Calculated properties

TaVPd6 [P4/mmm] / DFT (r2SCAN) / electric field gradient (EFG) Vzz at tantalum nuclei: -5.75 ×10²¹ V/m² / η of the EFG at Ta: 0.20 / unsigned quadrupole coupling constant (QCC) of Ta: 440 MHz / highest Ta NQR frequency: 94.0 MHz / electric field gradient (EFG) Vzz at vanadium nuclei: 2.49 ×10²¹ V/m² / η of the EFG at V: 0.12
PtAg4 [C2/m] / DFT (r2SCAN) / electric field gradient (EFG) Vzz at platinum nuclei: -7.81 ×10²¹ V/m² / η of the EFG at Pt: 0.21
SrPt₂Ge [Pnma] / DFT (r2SCAN) / electric field gradient (EFG) Vzz at platinum nuclei: 19.6 ×10²¹ V/m² / η of the EFG at Pt: 0.92
Pd₆AuSb₂ [C2/m] / DFT (r2SCAN) / electric field gradient (EFG) Vzz at gold nuclei: 9.92 ×10²¹ V/m² / η of the EFG at Au: 0.88 / unsigned quadrupole coupling constant (QCC) of Au: 131 MHz / highest Au NQR frequency: 73.6 MHz
Sc₇Ir₂Te₂ [Imm2] / DFT (r2SCAN) / electric field gradient (EFG) Vzz at iridium nuclei: 33.1 ×10²¹ V/m² / η of the EFG at Ir: 0.55 / unsigned quadrupole coupling constant (QCC) of Ir: 654 MHz / highest Ir NQR frequency: 343 MHz
AuScSnS₃ [Pnma] / DFT (r2SCAN) / electric field gradient (EFG) Vzz at gold nuclei: -46.6 ×10²¹ V/m² / η of the EFG at Au: 0.00 / unsigned quadrupole coupling constant (QCC) of Au: 616 MHz / highest Au NQR frequency: 308 MHz
CuAuGa₂Te₄ [I-42m] / r2SCAN+rVV10 / electric field gradient (EFG) Vzz at gold nuclei: -1.31 ×10²¹ V/m² / η of the EFG at Au: 0.00
SmIr₂B₂ [Fddd] / DFT (r2SCAN) / electric field gradient (EFG) Vzz at iridium nuclei: 22.4 ×10²¹ V/m² / η of the EFG at Ir: 0.29 / unsigned quadrupole coupling constant (QCC) of Ir: 442 MHz / highest Ir NQR frequency: 224 MHz
Y₅RuPt₂ [Pbam] / DFT (r2SCAN) / electric field gradient (EFG) Vzz at platinum nuclei: -2.55 ×10²¹ V/m² / η of the EFG at Pt: 0.76
Mg2RuIrP2 [Ibam] / DFT (r2SCAN) / electric field gradient (EFG) Vzz at iridium nuclei: 5.02 ×10²¹ V/m² / η of the EFG at Ir: 0.36 / unsigned quadrupole coupling constant (QCC) of Ir: 99.1 MHz / highest Ir NQR frequency: 50.6 MHz
LiOsWO6 [P42nm] / DFT (r2SCAN) / electric field gradient (EFG) Vzz at osmium nuclei: 6.11 ×10²¹ V/m² / η of the EFG at Os: 0.22
AgAuSb4 [P2/m] / r2SCAN+rVV10 / electric field gradient (EFG) Vzz at gold nuclei: -3.60 ×10²¹ V/m² / η of the EFG at Au: 0.11 / unsigned quadrupole coupling constant (QCC) of Au: 47.6 MHz / highest Au NQR frequency: 23.9 MHz
Ba₄Pd₂Al₃ [C2/m] / DFT (r2SCAN) / electric field gradient (EFG) Vzz at palladium nuclei: 6.42 ×10²¹ V/m² / η of the EFG at Pd: 0.60 / unsigned quadrupole coupling constant (QCC) of Pd: 103 MHz / highest Pd NQR frequency: 29.0 MHz
TaCrIr₂ [P4/mmm] / DFT (r2SCAN) / electric field gradient (EFG) Vzz at tantalum nuclei: -5.92 ×10²¹ V/m² / unsigned quadrupole coupling constant (QCC) of Ta: 454 MHz / highest Ta NQR frequency: 97.2 MHz / η of the EFG at Cr: 0.12
Ti3Ir2Sn3 [P-62m] / DFT (r2SCAN) / electric field gradient (EFG) Vzz at iridium nuclei: 0.19 ×10²¹ V/m² / η of the EFG at Ir: 0.52
Tm₅Ir₃ [P6₃/mcm] / DFT (r2SCAN) / electric field gradient (EFG) Vzz at iridium nuclei: -10.7 ×10²¹ V/m² / η of the EFG at Ir: 0.78 / unsigned quadrupole coupling constant (QCC) of Ir: 212 MHz / highest Ir NQR frequency: 116 MHz